{"formula": "ScZr2NiIr2Al3", "sg": "Amm2", "xc": "DFT (r2SCAN)", "unscreened plasma energy of free electrons [eV]": 3.99, "least unscreened plasma energy over polarisations [eV]": 2.41, "lowest plasmon [eV]": 16.46, "sunlight absorbed by an opaque piece [%]": 42, "daylight through a 10 nm film [%]": 18, "width of hyperbolic range [eV]": 0.00}
{"formula": "Au5Ga", "sg": "P21/m", "xc": "DFT (r2SCAN)", "unscreened plasma energy of free electrons [eV]": 6.24, "least unscreened plasma energy over polarisations [eV]": 5.77, "plasmonic quality −ε1/ε2 at 633 nm": 1.4, "sunlight absorbed by an opaque piece [%]": 23, "daylight through a 10 nm film [%]": 34, "width of hyperbolic range [eV]": 0.00}
{"formula": "Al3 Ir2 Pt1 Zr3", "sg": "P6̄2m", "xc": "DFT (r2SCAN)", "unscreened plasma energy of free electrons [eV]": 3.83, "least unscreened plasma energy over polarisations [eV]": 2.06, "lowest plasmon [eV]": 16.90, "sunlight absorbed by an opaque piece [%]": 44, "daylight through a 10 nm film [%]": 17, "width of hyperbolic range [eV]": 0.00}
{"formula": "Pd3 Se2 Sn2", "sg": "R3̄m", "xc": "DFT (r2SCAN)", "unscreened plasma energy of free electrons [eV]": 2.91, "least unscreened plasma energy over polarisations [eV]": 2.70, "lowest plasmon [eV]": 14.23, "sunlight absorbed by an opaque piece [%]": 46, "daylight through a 10 nm film [%]": 26, "width of hyperbolic range [eV]": 0.00}
{"formula": "Ga4 La1 Ni1 Pd2", "sg": "R3̄m", "xc": "DFT (r2SCAN)", "unscreened plasma energy of free electrons [eV]": 4.91, "least unscreened plasma energy over polarisations [eV]": 2.96, "lowest plasmon [eV]": 13.76, "plasmonic quality −ε1/ε2 at 633 nm": 0.07, "sunlight absorbed by an opaque piece [%]": 40, "daylight through a 10 nm film [%]": 31}
{"formula": "Dy1 Ni10 Si2", "sg": "P4/nmm", "xc": "DFT (r2SCAN)", "unscreened plasma energy of free electrons [eV]": 2.48, "least unscreened plasma energy over polarisations [eV]": 2.12, "lowest plasmon [eV]": 15.79, "plasmonic quality −ε1/ε2 at 633 nm": 0.23, "sunlight absorbed by an opaque piece [%]": 36, "daylight through a 10 nm film [%]": 20}
{"formula": "Au2 In3 Pt1 Y3", "sg": "P6̄2m", "xc": "DFT (r2SCAN)", "unscreened plasma energy of free electrons [eV]": 3.76, "least unscreened plasma energy over polarisations [eV]": 2.60, "lowest plasmon [eV]": 12.94, "sunlight absorbed by an opaque piece [%]": 46, "daylight through a 10 nm film [%]": 25, "width of hyperbolic range [eV]": 0.19}
{"formula": "SrMgZn2Al2", "sg": "P-3m1", "xc": "DFT (r2SCAN)", "unscreened plasma energy of free electrons [eV]": 5.05, "least unscreened plasma energy over polarisations [eV]": 4.53, "lowest plasmon [eV]": 12.01, "plasmonic quality −ε1/ε2 at 633 nm": 0.13, "sunlight absorbed by an opaque piece [%]": 37, "daylight through a 10 nm film [%]": 14}
{"formula": "Ag2 Ba1 Ga5", "sg": "Immm", "xc": "DFT (r2SCAN)", "unscreened plasma energy of free electrons [eV]": 5.17, "least unscreened plasma energy over polarisations [eV]": 4.74, "lowest plasmon [eV]": 11.94, "plasmonic quality −ε1/ε2 at 633 nm": 0.45, "sunlight absorbed by an opaque piece [%]": 31, "daylight through a 10 nm film [%]": 19}
{"formula": "La1 Y3", "sg": "P6₃/mmc", "xc": "DFT (r2SCAN)", "unscreened plasma energy of free electrons [eV]": 2.45, "least unscreened plasma energy over polarisations [eV]": 2.16, "lowest plasmon [eV]": 7.41, "plasmonic quality −ε1/ε2 at 633 nm": 0.07, "sunlight absorbed by an opaque piece [%]": 42, "daylight through a 10 nm film [%]": 24}
{"formula": "Ir6 Ti1 Zn5", "sg": "Immm", "xc": "DFT (r2SCAN)", "unscreened plasma energy of free electrons [eV]": 5.06, "least unscreened plasma energy over polarisations [eV]": 4.26, "lowest plasmon [eV]": 19.97, "sunlight absorbed by an opaque piece [%]": 41, "daylight through a 10 nm film [%]": 24, "width of hyperbolic range [eV]": 0.00}
{"formula": "Ga1 Mg1 Y1", "sg": "P6₃/mmc", "xc": "DFT (r2SCAN)", "unscreened plasma energy of free electrons [eV]": 3.15, "least unscreened plasma energy over polarisations [eV]": 2.78, "lowest plasmon [eV]": 13.50, "sunlight absorbed by an opaque piece [%]": 45, "daylight through a 10 nm film [%]": 16, "width of hyperbolic range [eV]": 0.00}